Simulation summary

When the initial uptake of tetrakis(ethylmethylamido)hafnium after the inhibitor bis(dimethylamino)dimethylsilane (100 Pa; a full layer wherever it stays) on bare Cu(111) vs. a-SiO₂ (4.1 OH/nm²) (precursor supplied at 10 Pa) is calculated with transition-state theory on rev-vdW-DF2//r2SCAN+rVV10 (no better than guessing on published processes) (remark: this method missed its lab check on sticking probabilities; first steps on ideal surfaces, not a film's selectivity; one patch of a glass that a learned potential made; the slab has a lower form; this approach missed its lab check on selectivity; uptake on Cu(111) may be too high; uptake on SiO2 is rough), the base-10 logarithm of the uptake rate on Cu(111) relative to SiO₂ at 150 °C is 15.6 and the base-10 logarithm of the uptake rate on Cu(111) relative to SiO₂ at 250 °C is 14.5.